At the Tersoff (force field) level, SiGe (Pmma) (4 + 4 superlattice) shows a volume of 21.3 A^3/atom.

According to PBE+D3(BJ), an isolated sheet of Bi2SeTe2 (two layers, turned 180°, Te over Bi) (remark: doubtful) has an ionization potential (IP) of 5.12 eV.

According to MACE-MPA-0+D3(BJ) (machine-learned potential), a sheet of CdI2 (two layers, turned 180°, I over a deeper I) has an adhesion energy between the two layers of 0.205 J m⁻².

According to PBE, Cu4CoNiSn2 (C2/m) (2 + 2 superlattice) (remark: doubtful) has a largest local magnetic moment (spin contribution) of 0.246 Bohr magnetons.

At the LDA (VWN) level, Eu2STe (P4/mmm) shows a density of electronic states g(E) within roughly 0.4 eV on either side of the Fermi level of 0.889 states/eV per atom, a spin polarization P close to the Fermi level of 79.94 % and a largest local magnetic moment (spin contribution) of 6.772 Bohr magnetons.

At the PET-OMat-S (machine-learned potential) level, SrMgZnN2 (P2/c) (2 + 2 superlattice) shows a bulk modulus B0 of 100 GPa.

At the rev-vdW-DF2 level, MoVSe4 (P-6m2) shows a magnetic moment of 0.14 μB per atom.

According to GW (G0W0@PBE), Sn2GeSiO8 (Cmmm) has a theoretical energy gap of 3.33 eV.

At the LDA level, LiBiSn2O6 (R3) (remark: doubtful: it includes the strain energy of another functional's geometry) shows a formation energy from the elements of -1.79 eV per atom.

At the rev-vdW-DF2 level, an isolated sheet of PbSb2Te4 (two layers, parallel, Te over Te) shows an ionization potential (IP) of 5.12 eV.

At the PBEsol level, BaFCl (P4/nmm) shows an effective mass of electrons of 0.54 m₀.

According to r2SCAN, Sr2Ca2As2O (Cmm2) (2 + 2 superlattice) has an average bond length from Ca to its 2 closest atoms of 2.578 Å.

At the PBE+D3(BJ) level, Mo2TeSSe2 (R3m) (1 + 1 superlattice) shows a bulk modulus B0 of 56 GPa.

According to PET-OMat-S (machine-learned potential), Co2NiPtCu4 (P4mm) (1 + 1 superlattice) has an elastic constant C44 of 101.6 GPa, a Poisson's ratio νH in the Hill approximation of 0.317, a longitudinal sound velocity vl (polycrystalline) of 4.920 km s⁻¹, a transverse elastic wave velocity in the polycrystal of 2.546 km s⁻¹ and a Debye temperature from elastic wave velocities of 370.3 K.

At the LAK level, germanium carbide (P-6m2) (remark: doubtful) shows a reciprocal of the direction-averaged inverse hole effective mass of 0.579 m₀.

At the PBE+D3(BJ) level, an isolated sheet of ScBiSe2Te (two layers, turned 180°, Te over Bi) (remark: doubtful) shows an ionization potential (IP) of 3.92 eV.